[LDA] tetragonal Y2O2Se (yttrium oxyselenide) in I4/mmm, No. 139: average volume per atom = 17 Å3/atom
[PBE+D3(BJ)] TaMoS3Se in P3m1: average volume per atom = 19 Å3/atom